Simulation summary

A nearest-neighbor Si(Hf)–H(i) pair in ferroelectric orthorhombic hafnium oxide (charge 0, spin 1/2, about C1 symmetry, nucleus: O with 1 Si at 1.66 Å and 2 Hf at 2.10 to 2.26 Å, 1.66 Å from the atom with the most spin) was studied in DD-PBE0 on HSE06 geometries (remark: this charge is never the stable one; the electron may be partly the host's own), where its ¹⁷O Fermi contact term equals -38.0 MHz, its anisotropic ¹⁷O hyperfine coupling constant b (A∥ = a + 2b) equals -8.93 MHz and its Voronoi spin population of the atom equals 0.052 electrons.
Si on Al's site next to Zr on Al's site in alpha-Al2O3 [R-3c] (charge +1, spin 1/2, about C1 symmetry, nucleus: O with 1 Si at 1.69 Å, 2 Al at 1.90 to 2.17 Å and 1 Zr at 2.09 Å, 2.09 Å from the atom with the most spin) was studied in DD-PBE0 on HSE06 geometries (remark: this charge is never the stable one), where its ¹⁷O Fermi contact term equals -15.9 MHz, its anisotropic ¹⁷O hyperfine coupling constant b (A∥ = a + 2b) equals -5.76 MHz, its eQV_zz/h at the ¹⁷O nucleus equals -3.89 MHz and its Voronoi spin population of the atom equals 0.069 electrons.
Within DD-PBE0 on HSE06 geometries, Hf on Ga's site next to Mg on Ga's site in beta-Ga2O3 [C2/m] (charge +1, spin 1/2, on the Ga site with 6 O at a mean 2.00 Å and the Ga site with 6 O at a mean 2.00 Å, about C1 symmetry, nucleus: O with 3 Ga at 1.85 to 1.93 Å, 2.75 Å from the atom with the most spin) is found to have a ¹⁷O Fermi contact term of -5.66 MHz, an anisotropic ¹⁷O hyperfine coupling constant b (A∥ = a + 2b) of -5.97 MHz, an eQV_zz/h at the ¹⁷O nucleus of 6.66 MHz and a Voronoi spin population of the atom of 0.031 electrons.
Within DD-PBE0 on HSE06 geometries, Hf on Si's site next to Sn on Si's site in alpha-quartz SiO2 [P3221] (charge +1, spin 1/2, about C1 symmetry, nucleus: O with 1 Sn at 2.01 Å and 1 Hf at 2.28 Å, with the most spin) is found to have a ¹⁷O Fermi contact term of -57.4 MHz, an anisotropic ¹⁷O hyperfine coupling constant b (A∥ = a + 2b) of -138 MHz, an eQV_zz/h at the ¹⁷O nucleus of -14.5 MHz and a Voronoi spin population of the atom of 0.962 electrons.
Within DD-PBE0 on HSE06 geometries, a nearest-neighbor C(O)–Ti(Zr) pair in m-zirconia (charge -1, spin 1/2, on the O site with 4 Zr at a mean 2.21 Å, about C1 symmetry, nucleus: O with 1 Ti at 2.02 Å and 2 Zr at 2.06 to 2.13 Å, 2.74 Å from the atom with the most spin) (remark: this charge is never the stable one) is found to have a ¹⁷O Fermi contact term of -6.80 MHz, an anisotropic ¹⁷O hyperfine coupling constant b (A∥ = a + 2b) of -2.37 MHz, an eQV_zz/h at the ¹⁷O nucleus of -1.31 MHz and a Voronoi spin population of the atom of 0.014 electrons.
Within PBEsol on HSE06 geometries, a nearest-neighbor Ge(Y)–H(i) pair in cubic yttrium oxide (charge -1, spin 1/2, on the Y site with 6 O at a mean 2.28 Å, about C1 symmetry, nucleus: O with 3 Y at 2.19 to 2.21 Å, 3.01 Å from the atom with the most spin) (remark: this charge is never the stable one) is found to have a ¹⁷O Fermi contact term of -6.92 MHz, an anisotropic ¹⁷O hyperfine coupling constant b (A∥ = a + 2b) of -2.40 MHz, an eQV_zz/h at the ¹⁷O nucleus of -0.62 MHz and a Voronoi spin population of the atom of 0.018 electrons.
A nearest-neighbor Ta(Hf)–Y(Zr) pair in HfZrO4 (HZO) [Pc] (polar orthorhombic phase, Hf and Zr in alternate (001) planes, charge -1, spin 1/2, about C1 symmetry, nucleus: O with 1 Hf at 2.09 Å, 2 Zr at 2.17 to 2.21 Å and 1 Ta at 2.27 Å, 2.27 Å from the atom with the most spin) was studied in DD-PBE0 on HSE06 geometries, where its ¹⁷O Fermi contact term equals 0.09 MHz, its anisotropic ¹⁷O hyperfine coupling constant b (A∥ = a + 2b) equals -3.60 MHz, its eQV_zz/h at the ¹⁷O nucleus equals -0.76 MHz and its Voronoi spin population of the atom equals 0.036 electrons.